Calculated properties

[GGA-PBEsol] rock-salt niobium(IV) carbide in Fm-3m, no. 225, -2.4% equibiaxial strain in (001), other strain components zero (remark: without LO-TO splitting): highest-frequency Γ mode without LO–TO splitting = 623 1/cm; vs experimental value: unstrained NbC (Fm-3m): zone-centre TO phonon = 17 THz, or 567 cm⁻¹ (zone-centre optical mode, TO and LO not distinguished)